Simulation summary

## PZT 50/50 (Pb2ZrTiO6) (Pmm2, orthorhombic)
DFT (r2SCAN) results
calculated band gap: 2.7 eV

## SnHfO3 (R-3, rhombohedral), biaxially strained by -4.5% in the (0001) plane
DFT (r2SCAN) results
calculated band gap: 2.2 eV

## Cd3ZnSe4 (P3m1, trigonal), biaxially strained by -0.75% in the (0001) plane
DFT (PBEsol) results
calculated band gap: 0.5 eV

## Pb2BiTaO6 (Pmm2, orthorhombic)
rev-vdW-DF2 results
calculated band gap: 1.3 eV

## O3-NaScO2
DFT (LDA) results
calculated band gap: 3.9 eV

## Ga4TeSeS2 (Fmm2, orthorhombic)
mBJ results
calculated band gap: 0.4 eV

## tin monoxide (SnO), nanosheet
WC results
calculated band gap: 2.5 eV

## germanium monoxide (GeO), nanosheet
DFT (PBEsol) results
calculated band gap: 2.1 eV